Simulation summary

We ran HSE06 ΔSCF on r²SCAN+rVV10 geometries on a Si atom (bonded to 2 N and 2 C) of intact adsorbed SiMe2(NMe2)2 on dried amorphous SiO2, with strained, exposed Si and 1.4 free OH per nm² (coverage 0.69 per nm²) (remark: not checked against measurements; one small patch, and a learned potential made the glass; the surface is metastable, as it has a lower form) and found that its ΔEb(Si 2p3/2) vs. gas-phase (CH3)2Si[N(CH3)2]2 (Si bonded to 2 N and 2 C) is 1.52 eV.